Calculated properties

## Mg<sub>8</sub>LaSb<sub>6</sub> (R-3)
r2SCAN+rVV10 results
colour CIELAB (L*): 69
colour CIELAB (a*): -1
colour CIELAB (b*): -9
colour CIELAB (C*): 9

## CrHfC (P-62m)
r2SCAN results
colour CIELAB (L*): 78
colour CIELAB (a*): 2
colour CIELAB (b*): 6
colour CIELAB (C*): 6

## Sn<sub>2</sub>Cd<sub>2</sub>BaNa<sub>2</sub> (R-3m)
r2SCAN results
colour CIELAB (L*): 73
colour CIELAB (a*): 2
colour CIELAB (b*): -5
colour CIELAB (C*): 5

## Zn<sub>2</sub>Pt<sub>2</sub>MgY (P-3m1)
r2SCAN results
colour CIELAB (L*): 83
colour CIELAB (a*): -4
colour CIELAB (b*): 13
colour CIELAB (C*): 14

## Sn<sub>3</sub>InPt<sub>4</sub>Ca<sub>2</sub> (P-4m2)
r2SCAN results
colour CIELAB (L*): 82
colour CIELAB (a*): -5
colour CIELAB (b*): 12
colour CIELAB (C*): 13

## BaCu4SbAs2 (P4/mmm)
r2SCAN results
colour CIELAB (L*): 66
colour CIELAB (a*): 5
colour CIELAB (b*): 11
colour CIELAB (C*): 12

## Nb<sub>2</sub>ZrCa<sub>3</sub>N<sub>6</sub> (C2/m)
r2SCAN results
colour CIELAB (L*): 55
colour CIELAB (a*): -7
colour CIELAB (b*): -12
colour CIELAB (C*): 14

## YMg5Rh6 (Cmmm)
r2SCAN results
colour CIELAB (L*): 80
colour CIELAB (a*): 0.00
colour CIELAB (b*): 5
colour CIELAB (C*): 5

## Sr3PdSn3Ge2 (P-62m)
r2SCAN results
colour CIELAB (L*): 77
colour CIELAB (a*): 2
colour CIELAB (b*): 0.00
colour CIELAB (C*): 2

## CaCu6Ga6 (Immm)
r2SCAN results
colour CIELAB (L*): 85
colour CIELAB (a*): -1
colour CIELAB (b*): 2
colour CIELAB (C*): 2

## BaZn3As3 (Pm-3n)
r2SCAN results
colour CIELAB (L*): 61
colour CIELAB (a*): 0.00
colour CIELAB (b*): -13
colour CIELAB (C*): 13

## La<sub>8</sub>SiP<sub>3</sub>Cl<sub>4</sub> (R-3m)
r2SCAN+rVV10 results
colour CIELAB (L*): 52
colour CIELAB (a*): 8
colour CIELAB (b*): 0.00
colour CIELAB (C*): 8

## NbScSi<sub>2</sub> (P2/c)
r2SCAN results
colour CIELAB (L*): 76
colour CIELAB (a*): -1
colour CIELAB (b*): 2
colour CIELAB (C*): 3

## Ta2Ni2Ru (P4/mbm)
r2SCAN results
colour CIELAB (L*): 78
colour CIELAB (a*): 2
colour CIELAB (b*): -2
colour CIELAB (C*): 3

## Al<sub>4</sub>Au<sub>5</sub> (Immm)
r2SCAN results
colour CIELAB (L*): 87
colour CIELAB (a*): 0.00
colour CIELAB (b*): 2
colour CIELAB (C*): 2

## IrSrGe (P4/nmm)
r2SCAN+rVV10 results
colour CIELAB (L*): 71
colour CIELAB (a*): -1
colour CIELAB (b*): 13
colour CIELAB (C*): 13